Calculated properties

Within r²SCAN+rVV10, a 6-atom Zn cluster on the bare, p(2×2)-reconstructed Ge(100) surface with buckled dimers (most stable isomer lying flat on the surface) is found to have a shortest Zn-Zn bond length in the cluster of 2.43 Å, a shortest interatomic distance to Ge in the surface of 2.42 Å, a net atomic charge summed over the cluster, Bader method of 1.17 e, a m<sub>s</sub> of the cluster (Hirshfeld, net) of 0.0 μ_B and an E<sub>adh</sub> (vs. isolated cluster at its as-adsorbed geometry, positive if bound) of 8.55 eV. Within r²SCAN+rVV10, a 5-atom Zn cluster on α-cristobalite SiO2(101) with 4.9 F per nm² (lowest flat-lying form) (remark: the flat form isn't level) is found to have a shortest Zn-Zn bond length in the cluster of 2.69 Å, a shortest interatomic distance to F in the surface of 3.13 Å, a net atomic charge summed over the cluster, Bader method of 0.15 e, a m<sub>s</sub> of the cluster (Hirshfeld, net) of 0.0 μ_B and an E<sub>adh</sub> (vs. isolated cluster at its as-adsorbed geometry, positive if bound) of 0.55 eV.